Crystal  Space group  Case  Theory  Remark  Result
amorphous indium-zinc oxide (2:1 In:Zn)  -  O atom (bonded to 3 In; 3.52 Å from the defect) at interstitial H (charge -1; as H on metal; nearest metals In at 1.7 Å, Zn at 1.8 Å, In at 2.1 Å, In at 3.3 Å and In at 3.4 Å)  DFT (r2SCAN)  such values missed their lab check; a learned potential made the glass; usually not the lowest form at this charge  ¹⁷O quadrupole coupling C_Q (eQV_zz/h) 4.42 MHz; EFG asymmetry parameter η 0.25
chlorinated α-Al<sub>2</sub>O<sub>3</sub>(0001) (5.1 nm⁻² terminal Cl, 5.1 nm⁻² bridging OH)  -  reaction O-H* + TiCl4 → O-TiCl3* + HCl (first ligand exchange), 1.37 nm² supercell  RPBE//r²SCAN+rVV10  r2SCAN+rVV10 missed its lab check on barriers  E<sub>a</sub> (from the adsorbed state) 3.04 eV; E(TS) − E(separated reactants) 3.16 eV; backward barrier from an intermediate 0.33 eV; overall barrier E<sub>b</sub> (biggest climb from any state to a downstream state, up to and including desorption) 3.16 eV
monoclinic ZrO<sub>2</sub>  P2<sub>1</sub>/c, No. 14  Ge substituting for Zr paired with an O vacancy, charge -1, spin 1/2, on the O site with 3 Zr at a mean 2.09 Å, about C1 symmetry, nucleus: O with 3 Zr at 2.07 to 2.16 Å, 2.93 Å from the atom with the most spin  hybrid DFT (HSE06)  -  isotropic hyperfine parameter a for ¹⁷O -14.4 MHz; ¹⁷O anisotropic hfi parameter (A∥ − a)/2 -2.08 MHz; e²qQ/h for ¹⁷O 0.90 MHz; EFG asymmetry parameter η 0.38; site spin magnetisation (Voronoi-cell integration) 0.025 electrons; s-orbital spin population in the atom's PAW sphere 0.002 electrons
rock-salt MgO  -  Au substituting for Mg, net magnetization 2 μB (q = +1), 1 μB (q = 0)  hybrid DFT (HSE06)  the spin is unsure; the carrier changes its orbital on the way; from an extrapolated curve; such barriers missed their lab check, and real ones can be far lower  classical electron capture barrier at charge +1 from the configuration coordinate diagram 1.53 eV
pristine Rh(111)  -  surface Rh atom (bonded to 9 Rh, and to 2 C of the adsorbate; 0.2 Å above the adsorbate-free surface's top heavy atom) beside the adsorbed product of the step Et* → CH2=CH2* + H* (earlier: Et is adsorbed alone), adsorption density 1.01 nm⁻²  r²SCAN on r²SCAN+rVV10 geometries  the product may have lower forms  ground-state q<sub>Bader</sub>(Rh) 0.07 e; Bader atomic charge q(Rh) in the core-hole final state, hole charge counted -0.06 e
gas-phase proton-transfer reaction Sn(CH<sub>3</sub>)(NH<sub>2</sub>)<sub>3</sub> + NH<sub>3</sub> → Sn(NH<sub>2</sub>)<sub>4</sub> + CH<sub>4</sub>  -  -  transition-state theory with Eckart tunneling on PBE0-D3(BJ)//ωB97X-D3(BJ)  the same calculation in ωB97M-V missed its lab check on rates  log10 of the high-pressure-limit rate constant (cm³ molecule⁻¹ s⁻¹) at 100 °C -33.8; log10 of the high-pressure-limit rate constant (cm³ molecule⁻¹ s⁻¹) at 200 °C -29.9; log10 of the high-pressure-limit rate constant (cm³ molecule⁻¹ s⁻¹) at 300 °C -27.1; log10 of the high-pressure-limit rate constant (cm³ molecule⁻¹ s⁻¹) at 400 °C -25.1
hexagonal La2O3  P-3m1  Al on La's site next to Y on La's site, charge 0, C1 but nearly Cs symmetry, local vibrational mode: the 2nd highest of 4, mostly of atoms other than the defect's Al  RPBE at r²SCAN's lattice  its lab check passed, but had no case like this  harmonic vibrational frequency 658 cm-1
a Ga dangling bond (backed by three N) near the interface of Al2O3 on Al0.25Ga0.75N(0001)  -  0.9 Å into the Al0.25Ga0.75N from interface 1, the Ga face, (0001), of Al0.25Ga0.75N against Al2O3, total charge 0, reaction: Ga• + HF → Ga-F + H  LC-ωPBE  one path at one site in one model; not checked against measurements  reaction energy referenced to isolated reactants, with the products fully separated 0.23 eV